We ran r2SCAN and r2SCAN+rVV10 on Rb₂Ga₂P₂S₉ [Pmn2₁] (remark: signs depend on the cell's orientation) and found that its lattice contribution to the linear electro-optic coefficient r51 is 0.57 pm/V, its lattice contribution to the linear electro-optic coefficient r33 is 0.31 pm/V, its lattice contribution to the linear electro-optic coefficient r13 is 0.18 pm/V, its lattice contribution to the linear electro-optic coefficient r42 is -0.18 pm/V and its lattice contribution to the linear electro-optic coefficient r23 is 0.67 pm/V. When AgIn₅Se₄S₄ [P4̄2m] is calculated with r2SCAN and r2SCAN+rVV10 (remark: signs depend on the cell's orientation), the lattice contribution to the linear electro-optic coefficient r41 is -1.45 pm/V and the lattice contribution to the linear electro-optic coefficient r63 is -1.41 pm/V. We ran DFT (r2SCAN) on Li₂SrSnS₄ [I4̄2m] (remark: signs depend on the cell's orientation) and found that its lattice contribution to the linear electro-optic coefficient r63 is 0.83 pm/V and its lattice contribution to the linear electro-optic coefficient r41 is 0.28 pm/V. When ZnScGaO₄ [R3m] is calculated with DFT (r2SCAN) (remark: signs depend on the cell's orientation), the lattice contribution to the linear electro-optic coefficient r33 is 1.23 pm/V, the lattice contribution to the linear electro-optic coefficient r22 is 0.23 pm/V, the lattice contribution to the linear electro-optic coefficient r51 is -0.33 pm/V and the lattice contribution to the linear electro-optic coefficient r13 is 0.25 pm/V. We ran DFT (r2SCAN) on Sr₃Ta₆Si₄O₂₆ [P6̄2m] (remark: signs depend on the cell's orientation) and found that its lattice contribution to the linear electro-optic coefficient r11 is -0.03 pm/V. We ran DFT (r2SCAN) on Zn₂OSe [I4̄2d] (remark: signs depend on the cell's orientation) and found that its lattice contribution to the linear electro-optic coefficient r41 is -0.66 pm/V and its lattice contribution to the linear electro-optic coefficient r63 is -0.46 pm/V. We ran DFT (r2SCAN) on PtGaTaO₆ [P4₂nm] (remark: signs depend on the cell's orientation) and found that its lattice contribution to the linear electro-optic coefficient r33 is 1.72 pm/V, its lattice contribution to the linear electro-optic coefficient r13 is 0.02 pm/V and its lattice contribution to the linear electro-optic coefficient r51 is -0.06 pm/V. We ran r2SCAN and r2SCAN+rVV10 on 3R-ZrCl₂ (remark: signs depend on the cell's orientation) and found that its lattice contribution to the linear electro-optic coefficient r22 is -0.48 pm/V, its lattice contribution to the linear electro-optic coefficient r33 is -0.05 pm/V, its lattice contribution to the linear electro-optic coefficient r51 is -0.02 pm/V and its lattice contribution to the linear electro-optic coefficient r13 is 0.00 pm/V.